| formula | symmetry | system | functional | electronic DOS in a window of about ±0.4 eV centered on the Fermi energy [states/eV per atom] |
|---|---|---|---|---|
| K2NbRuO6 | Fm-3m, no. 225 | C_{i}^0, 30-atom cell | rMS-RPBEl | 0.426 |
| Ti3TaMo8 | Immm, no. 71 | - | SG4 | 0.761 |
| La3Sb2S | P-3m1, no. 164 | S_{Sb}^0, 24-atom cell | MS-PBEl | 0.379 |
| YCu3O4 | Pm-3n, no. 223 | V_{Y}^0, 32-atom cell | HSE | 0.346 |
| Ta4B3Sn | P63/mmc, no. 194 | Sn_{Ta}^0 (6-fold site), 48-atom cell | HSE | 0.217 |
| NbRu2Cu | P4/mmm, no. 123 | Ag_{Ru}, 1 in 16 | r²SCAN | 0.782 |
| Ti3WCo2 | P4/mmm, no. 123 | V_{Co}^0, 24-atom cell | r²SCAN | 0.878 |
| Zr2Ni12Si7 | P-3, no. 147 | Sb_{Si} (6-fold site), 1 in 14 | HSEsol | 0.351 |